First-principles data

Fe(CF3SO3)2·6H2O (P-1, triclinic)
functional: r2SCAN+U+rVV10
principal EFG component Vzz at the Fe site: 19.3 ×10²¹ V/m²
EFG asymmetry parameter η at the Fe site: 0.31
principal EFG component Vzz at the C site: -3.36 ×10²¹ V/m²
EFG asymmetry parameter η at the C site: 0.01
principal EFG component Vzz at the S site: 0.41 ×10²¹ V/m²
EFG asymmetry parameter η at the S site: 0.51

Ca2TiSn2O8 (C2/m)
functional: r2SCAN
principal EFG component Vzz at the Ca site: -2.41 ×10²¹ V/m²
EFG asymmetry parameter η at the Ca site: 0.55
modulus of the calcium nuclear quadrupole coupling e²Qq/h: 2.37 MHz
Ca NQR frequency ν_NQR (highest line): 0.492 MHz
principal EFG component Vzz at the Ti site: 3.58 ×10²¹ V/m²
EFG asymmetry parameter η at the Ti site: 0.77

Li2CuFeO4 (P2/m)
functional: r2SCAN+U
principal EFG component Vzz at the Cu site: -1.33 ×10²¹ V/m²
EFG asymmetry parameter η at the Cu site: 0.40
modulus of the copper nuclear quadrupole coupling e²Qq/h: 7.07 MHz
Cu NQR frequency ν_NQR (highest line): 3.63 MHz
principal EFG component Vzz at the Fe site: 1.23 ×10²¹ V/m²
EFG asymmetry parameter η at the Fe site: 0.25

Al3Mn (Pmmn, orthorhombic)
functional: r2SCAN
principal EFG component Vzz at the Mn site: 1.13 ×10²¹ V/m²
EFG asymmetry parameter η at the Mn site: 0.24
modulus of the manganese nuclear quadrupole coupling e²Qq/h: 9.00 MHz
Mn NQR frequency ν_NQR (highest line): 2.67 MHz

Ir4RhW5 (P4/mmm, tetragonal)
functional: r2SCAN
principal EFG component Vzz at the Rh site: -1.87 ×10²¹ V/m²
EFG asymmetry parameter η at the Rh site: 0.00

Y4P2Te (R-3m, rhombohedral)
functional: r2SCAN+rVV10
principal EFG component Vzz at the P site: 0.58 ×10²¹ V/m²
EFG asymmetry parameter η at the P site: 0.00
principal EFG component Vzz at the Te site: 6.64 ×10²¹ V/m²
EFG asymmetry parameter η at the Te site: 0.00

Ta2CaN4 (Cmcm, orthorhombic)
functional: r2SCAN
principal EFG component Vzz at the Ca site: 2.84 ×10²¹ V/m²
EFG asymmetry parameter η at the Ca site: 0.53
modulus of the calcium nuclear quadrupole coupling e²Qq/h: 2.80 MHz
Ca NQR frequency ν_NQR (highest line): 0.582 MHz
principal EFG component Vzz at the Ta site: 11.4 ×10²¹ V/m²
EFG asymmetry parameter η at the Ta site: 0.27

trizinc diarsenate (P21/c, monoclinic)
functional: r2SCAN
principal EFG component Vzz at the As site: -2.58 ×10²¹ V/m²
EFG asymmetry parameter η at the As site: 0.62
modulus of the arsenic nuclear quadrupole coupling e²Qq/h: 19.4 MHz
As NQR frequency ν_NQR (highest line): 10.3 MHz